First-principles data

formula  method  remark  result
isolated Os adatom on the bare TiN(100) surface  r2SCAN+rVV10  -  nearest N neighbor distance at the minimum-energy binding site 1.90 Å; height h at the preferred adsorption site, above the top atom of the clean surface 1.66 Å; Bader charge at the lowest-energy site -0.58 e; abs(μ_spin) on the adatom (Hirshfeld, lowest site) 0.00 μB
one W atom coadsorbed with 0.25 monolayer of N on Pt(111)  r2SCAN+rVV10  the program warned about an electronic state; the added element's arrangement is assumed  dTS(ad–N), shortest, lowest-barrier hop 1.92 Å; hTS of the easiest hop (zero at the clean surface's outermost atom) 0.50 Å; Bader charge at the saddle point for the most favorable hop 1.69 e; absolute Hirshfeld spin moment of the adatom at the saddle point of the easiest hop 0.00 μB
single Ru adatom on monolayer h-BN under 1.5% of biaxial tension  r2SCAN+rVV10  -  dTS(ad–N), shortest, lowest-barrier hop 2.16 Å; hTS of the easiest hop (zero at the clean surface's outermost atom) 2.02 Å; Bader charge at the saddle point for the most favorable hop 0.18 e; absolute Hirshfeld spin moment of the adatom at the saddle point of the easiest hop 1.86 μB